Simulation summary

optB86b-vdW on r2SCAN geometries gives Mo migration by the vacancy mechanism in TiSi2 in Fddd (on Ti's site, paired with a vacancy of Ti, axes a < b < c, rich limits set by the pure elements or spontaneous vacancies, ignoring other compounds) (remark: the same calculation in r2SCAN missed its lab check; diffusion in real samples may be far faster) a Ti-rich activation energy for diffusion via equilibrium vacancies of 8.81 eV and a Si-rich activation energy for diffusion via equilibrium vacancies of 7.16 eV.
HSE06 ΔSCF on r2SCAN+rVV10 geometries gives a C atom (bonded to 2 H, C and S) of intact adsorbed EtSH on clean monoclinic HfO2(-111) surface (surface coverage 0.76 nm⁻²) (remark: not checked against measurements; at best metastable, as a reacted form is lower) a core-level C 1s binding-energy shift (relative to C bonded to 2 H, C and S in gaseous EtSH) of -0.56 eV.
transition-state theory on rev-vdW-DF2//r2SCAN+rVV10 gives the reaction O-H* + HfCp2Cl2 → O-Hf(C5H5)Cl2* + CpH (HfCp2Cl2 = dichlorobis(cyclopentadienyl)hafnium) at a full inhibitor layer of acetic acid (bound by AcOH + OH* → C2H3O2* + H2O; 3.4 per nm²), less one molecule per cell, on a-SiO2 (4.1 OH/nm²) (1.45 nm² supercell, gas pressure 10 Pa) (remark: not checked against measurements; one patch of a glass that a learned potential made; the slab has a lower form; with estimated vibrations) a lg(k/s⁻¹) for the reaction starting from the adsorbed state, 250 °C of -5.4.
hybrid DFT (HSE06) predicts that chlorine in an interstitial position in anatase TiO2 (at the global minimum of its migration energy profile) (remark: a rival form or path lies close; not checked against measurements) has a P_min (q = -1, E_F at VBM), lowest principal value of the elastic dipole tensor P_ij (P > 0 for expansion) of 11.2 eV, a median eigenvalue of P_ij for q = -1 and E_F = E_v (positive = lattice expansion) of 22.7 eV and a P_1 in the -1 charge state for E_F = E_v (elastic dipole principal values ordered P_1 ≥ P_2 ≥ P_3, positive for dilatation of the crystal) of 25.5 eV.
r2SCAN+rVV10 predicts that the etch step ClF3(g) → Cl (on 3 Co) + 3 F (each on 3 Co) (ClF3 breaking its Cl-F bond) on clean Co(0001) slab (lateral cell area of 0.84 nm²) (remark: not checked against measurements; no saddle was found) has a reaction barrier with respect to the path's starting point of 0.00 eV.
DFT (r2SCAN) gives (Mg, Ti)-codoped w-AlN with Mg on 16.7% and Ti on 16.7% of cation sites ((0001) film, +1% epitaxial strain, one Al32Mg8Ti8N48 SQS supercell, single-domain state) (remark: the same calculation in r2SCAN+rVV10 missed its lab check) an out-of-plane d33,f of a substrate-clamped film of 9.31 pm/V.
PBE0-D3(BJ)//ωB97X-D3(BJ) gives dissociative ionization of gaseous TaCl5(OH2) to TaCl5⁺ + H2O + 2e⁻ by electron impact (remark: not checked against measurements) a reaction threshold energy from thermochemistry at 0 K of 10.80 eV.
RPBE//rev-vdW-DF2 predicts that the reaction Ti(N(CH3)2)2(NH2)(Cp)* → Ti(N(CH3)2)(NH2)(Cp)* + N(CH3)2* on N/Ti-terminated TiN(100) (remark: this method puts whole depositions too far uphill) has an energy of reaction with all species adsorbed separately of -1.01 eV.
DFT (r2SCAN) gives a vacancy on the nitrogen sublattice in BN in F-43m (energetically preferred configuration in each charge state) (remark: not checked against measurements) a relaxation volume in charge state -1 with the Fermi level at the valence band maximum of -0.9 Å3, a relaxation volume ΔV_rel of the -1 charge state, Fermi energy at the conduction band edge of -1.4 Å3, a minimum dE_f/dε over defect orientations for biaxial tensile strain in the (001) plane, q = -1, E_F at the VBM of -118 meV/%, an upper bound over defect orientations of the formation energy change per unit tensile biaxial strain in the (001) plane, charge -1, Fermi level at VBM of 338 meV/%, a strain derivative of the defect formation energy for uniaxial stress along [110] (tensile strain positive), charge state -1, E_F at the VBM, minimum over defect orientations of -59 meV/% and an upper limit over orientations of the formation energy vs. tensile strain slope, uniaxial stress along [110], charge -1, Fermi energy at the valence band edge of 170 meV/%.
r2SCAN+rVV10 with HSE06 band edges predicts that a magnesium atom occupying a tungsten lattice site in 2H-WSe2 (chemical potentials referenced to the elemental phases) (remark: not checked against measurements) has an energy of defect formation with the Fermi level at the gap centre of 2.01 eV and a stable charge state q at midgap E_F of -1 e.
DFT (LDA) gives magnesium-doped cubic rocksalt GaN (12.5% of cation sites) with a compensating nitrogen deficiency of 4.17% of the N sites (fully relaxed, single Ga42Mg6N46 SQS) (remark: the same calculation in HSE06 missed its lab check) a calculated band gap (counting any defect levels) of 0.86 eV.
optB88-vdW//rev-vdW-DF2 predicts that an adlayer of atomic I on Si-terminated TiSi(210) (axes b < c < a) (0.97 nm² cell) (remark: not checked against measurements) has a mean energy of formation per adsorbate from I2(g) at 8.2 per nm² of -1.19 eV.